{"formula": "Sn-on-Ga substitutional defect near the amorphous HfO2/amorphous InGa3Zn2O8 heterointerface", "case": "depth in a-InGa3Zn2O8 = 1.2 Å, relative to interface 1", "xc": "HSE06", "remark": "one site in one model; one charge is only metastable; the glass itself may hold the carrier; includes a wider rearrangement of the stack; this method missed its lab check", "thermodynamic transition level ε(+1/-1) relative to the valence band maximum of amorphous InGa3Zn2O8 [eV]": 3.82, "thermodynamic transition level ε(0/-1) relative to the valence band maximum of amorphous InGa3Zn2O8 [eV]": 3.03}